DFT results

Rb<sub>2</sub>K<sub>3</sub>NaCl<sub>6</sub> (C2/m, monoclinic) / r²SCAN+rVV10 / m<sub>h</sub>* along [101]: 4.3 mₑ / m<sub>h</sub>* (∥ b): 4.6 mₑ / m<sub>h</sub>* along [10−1]: 5.8 mₑ
LaRu<sub>3</sub>B<sub>2</sub> (P6/mmm, hexagonal) / DFT-r2SCAN / La-5d N(E<sub>F</sub>) per eV per La atom: 0.20 / La-4f N(E<sub>F</sub>) per eV per La atom: 0.091 / Ru-4d N(E<sub>F</sub>) per eV per Ru atom: 0.98 / B-2p N(E<sub>F</sub>) per eV per B atom: 0.16